Simulation summary

DFT-r2SCAN run on Ga2PAs (P-4m2), neutral As vacancy, 32-atom cell finished: largest single-site spin moment (m_max) = 0.088 μ_B
DFT-r2SCAN run on Sc6In2N (Fm-3m, no. 225) finished: a-axis length = 9.002 angstrom, crystal density = 4.674 g/cc, average distance from each atom to its closest neighbor = 2.414 angstrom, minimum distance between any two atoms = 2.195 angstrom
DFT-PBEsol run on Ti2Si5C7 (R3m, no. 160), substitutional P impurity at the Si site (site 2 of 5), dopant: P, 20% (remark: doubtful: the moment doesn't fit the electron count, so bands are partly filled on this k-mesh) finished: net spin magnetic moment per cell = 0.690 μ_B, largest single-site spin moment (m_max) = 0.277 μ_B
r2SCAN+D3(BJ) run on HfVS4 (P-3m1), neutral Hf-on-V antisite, 36-atom cell, from the pure elements (remark: doubtful: it includes the strain energy of another functional's geometry) finished: energy of formation = -2.71 eV
r2SCAN+SOC run on (100)-oriented Pt3In surface (I4/mmm, no. 139), 8.1 Å thick film finished: work function φ = 5.06 eV
DD-RSH-CAM run on PbGe4O9 (C2), In substituting for Ge (site 3 of 3), 1 in 8 finished: theoretical largest gap near E_F = 4.030 eV, theoretical energy separation between the highest filled and lowest empty states = 1.478 eV, net spin magnetic moment per cell = 1 μ_B, largest single-site spin moment (m_max) = 0.197 μ_B
SevenNet-0 (machine-learned potential) run on (001)-oriented LiInSi2O6 clinopyroxene surface, 5.1 Å thick film finished: surface energy per unit area = 1.14 J/m²
HISS run on TiO (P-62m), Ce substituting for Ti (6-fold site), 11.1% Ce (remark: doubtful: the average over energy may be far from the value at the Fermi level itself, and can even change the other way) finished: electronic density of states near the Fermi level (within about 0.4 eV) = 0.061 states/eV per atom
r2SCAN+D3(BJ) run on Sb4Sc3BiSe6Te6 (Pm, no. 6) finished: E_f = -0.79 eV per atom
GAM run on PbSnSSe (Pm, no. 6), free-standing 2D crystal, 1 ML (remark: doubtful) finished: electron affinity = 3.80 eV
DFT-r2SCAN run on Mg3HfNi4 (P4/mmm, no. 123), neutral H interstitial, calculated in a cell of 32 atoms finished: maximum host-atom displacement = 0.118 angstrom
DFT-r2SCAN run on (110)-oriented pyrite-type GeN2 surface, 8.3 Å thick film finished: surface energy per unit area = 2.71 J/m²
DFT-HSE06 run on Ga4P3As (P2221, no. 17), substitutional Ge impurity at the As site, 1 of 4 replaced (remark: doubtful: it includes the strain energy of another functional's geometry) finished: ΔE_sub = 1.92 eV
TM run on Sc8Fe3RuPd4 (I4/mmm, no. 139) (remark: doubtful) finished: electronic density of states near the Fermi level (within about 0.4 eV) = 0.407 states/eV per atom
PET-OMat-S+D3(BJ) (machine-learned potential) run on InGeTe3 (P-31m) finished: C44 = 11.06 GPa, Hill-averaged Poisson ratio = 0.248
PET-MAD-S 1.6 (machine-learned potential) run on Ir2BiSbSe2 (P21, no. 4) finished: polycrystalline transverse sound velocity = 2.532 km/s, θ_D from elastic constants = 303.8 K